| formula | symmetry | theory | calculated E_g (direct) [eV] |
|---|---|---|---|
| SnB2O3F2 | P31m, No. 157 | r2SCAN meta-GGA | 5.241 |
| In4S2Te3Se | P1, No. 1 | DD-RSH-CAM | 2.141 |